Calculated properties

Crystal	Functional	Remark	Result
isolated Mo adatom on Pt(111) under 3% biaxial compressive strain	r²SCAN+rVV10	not checked against measurements; functionals disagree on its spin	E_a for hopping along the fast-diffusion direction 0.121 eV
a single Ni adatom on Al(111) under 1.5% of biaxial tension	RPBE	not checked against measurements	E_a for hopping along the fast-diffusion direction 0.087 eV; activation barrier for atomic exchange between the adatom and the surface layer 0.075 eV
a single Co adatom on one layer of pseudomorphic Rh on Cu(111)	RPBE	not checked against measurements; the added element's arrangement is assumed	E_a for hopping along the fast-diffusion direction 0.196 eV
a single Mn adatom on monolayer 1T-SnS2	rev-vdW-DF2	the same calculation in r2SCAN+rVV10 missed its lab check on barriers; a closer site of lower spin may have been missed	E_a for hopping along the fast-diffusion direction 1.068 eV
one adsorbed Ni atom on an Pd(100) substrate	r²SCAN+rVV10	this method missed its lab check on barriers; the slab's magnetism may be an artefact	E_a for hopping along the fast-diffusion direction 0.875 eV; activation barrier for atomic exchange between the adatom and the surface layer 0.709 eV
isolated tungsten adatom on the (111) surface of rhodium subjected to 3% tensile biaxial strain	r²SCAN+rVV10	not checked against measurements; the slab's magnetism may be an artefact	E_a for hopping along the fast-diffusion direction 0.478 eV
atomic Zn on a single HfS2 sheet (1T polytype, isolated adatom)	PBEsol	the same calculation in r2SCAN+rVV10 missed its lab check on barriers	E_a for hopping along the fast-diffusion direction 0.124 eV
isolated Pt adatom on monolayer MoS2 under 3% biaxial tensile strain	PBEsol	the same calculation in r2SCAN+rVV10 missed its lab check on barriers	E_a for hopping along the fast-diffusion direction 0.694 eV
isolated Co adatom on Ru(0001) whose top layer contains Ir at a fraction of 1/4	RPBE	not checked against measurements; the added element's arrangement is assumed	E_a for hopping along the fast-diffusion direction 0.230 eV
lone Ge adatom on F/Si(111) with every first-layer Si atom bearing one F	PBEsol	the same calculation in r2SCAN+rVV10 missed its lab check on barriers; the adatom is metastable, as it's lower once it enters or rearranges the surface; an idealized termination	E_a for hopping along the fast-diffusion direction 0.192 eV
a single Ru adatom on monolayer 1T-PtS2	HSE06//r²SCAN+rVV10	the same calculation in r2SCAN+rVV10 missed its lab check on barriers; the adatom is metastable, as it's lower once it enters or rearranges the surface; it may sink or react before it hops; functionals disagree on its spin	E_a for hopping along the fast-diffusion direction 0.388 eV
a single S adatom on Mo(211)	PBEsol	the same calculation in r2SCAN+rVV10 missed its lab check on barriers	E_a for hopping along the fast-diffusion direction 0.355 eV; hopping diffusion barrier along the second easiest direction 0.425 eV
a single Ag adatom on Fe(100)	r²SCAN+rVV10	this method missed its lab check on barriers	E_a for hopping along the fast-diffusion direction 0.471 eV; activation barrier for atomic exchange between the adatom and the surface layer 1.046 eV
one adsorbed Ge atom on an Os(0001) substrate	r²SCAN+rVV10	this method missed its lab check on barriers	E_a for hopping along the fast-diffusion direction 0.290 eV
a single In adatom on W(211)	RPBE	the same calculation in r2SCAN+rVV10 missed its lab check on barriers	E_a for hopping along the fast-diffusion direction 0.196 eV; hopping diffusion barrier along the second easiest direction 0.927 eV
single O atom adsorbed on clean WC(0001) with W as the outermost layer	RPBE	the same calculation in r2SCAN+rVV10 missed its lab check on barriers	E_a for hopping along the fast-diffusion direction 0.942 eV
lone In atom adsorbed on H-covered Ge(100)-2×1 (two H per dimer, one on each Ge atom)	HSE06//r²SCAN+rVV10	the same calculation in r2SCAN+rVV10 missed its lab check on barriers; may depend on the cell and k-mesh	E_a for hopping along the fast-diffusion direction 0.208 eV; hopping diffusion barrier along the second easiest direction 0.215 eV
isolated Mo adatom on monolayer WSe2 under 1.5% biaxial tensile strain	HSE06//r²SCAN+rVV10	the same calculation in r2SCAN+rVV10 missed its lab check on barriers	E_a for hopping along the fast-diffusion direction 0.035 eV
isolated ruthenium adatom on the (111) surface of nickel subjected to 1.5% tensile biaxial strain	RPBE	not checked against measurements	E_a for hopping along the fast-diffusion direction 0.087 eV
isolated V adatom on the bare Si–O–Si-reconstructed α-quartz SiO2(0001) slab	PBEsol	the same calculation in r2SCAN+rVV10 missed its lab check on barriers; the search for paths was incomplete; a saddle lies slightly off the traced path	E_a for hopping along the fast-diffusion direction 0.252 eV; hopping diffusion barrier along the second easiest direction 0.264 eV
isolated Mo adatom on Ag(111) under 3% biaxial compressive strain	PBEsol	not checked against measurements	E_a for hopping along the fast-diffusion direction 0.025 eV
single W atom adsorbed on TiN(111) with a monolayer of NH in the positions the next N layer would occupy	r²SCAN+rVV10	this method missed its lab check on barriers; the adatom is metastable, as it's lower once it enters or rearranges the surface; it may sink or react before it hops; it has partly or wholly broken a bond of the surface; an idealized termination	E_a for hopping along the fast-diffusion direction 1.833 eV
V self-adatom on V(110)	RPBE	the same calculation in r2SCAN+rVV10 missed its lab check on barriers; functionals disagree on its spin; the slab's magnetism may be an artefact	E_a for hopping along the fast-diffusion direction 0.105 eV
a single B adatom on bare MgO(100)	r²SCAN+rVV10	this method missed its lab check on barriers	E_a for hopping along the fast-diffusion direction 1.306 eV